With HISS, we obtain for an O vacancy with added 2 H near the interface of amorphous Al2O3 on β-Ga2O3(-201) (0.7 Å into the amorphous Al2O3 from interface 2) (remark: one site in one model; the passivant doesn't stay bonded at the defect; its depth differs with its charge; the same calculation in HSE06 missed its lab check) a defect transition energy (+4/+2) measured upward from the top of the β-Ga2O3 valence band of 3.69 eV.
With HSE06, we obtain for C on O's site near the interface of amorphous SiO2 on β-Ga2O3(-201) (3.2 Å deep, β-Ga2O3 side of interface 1) (remark: one site in one model; a metastable level; includes a wider rearrangement of the stack; this method missed its lab check) a defect transition energy (+3/+2) measured upward from the top of the β-Ga2O3 valence band of 1.86 eV and a defect transition energy (+2/+1) measured upward from the top of the β-Ga2O3 valence band of 3.36 eV.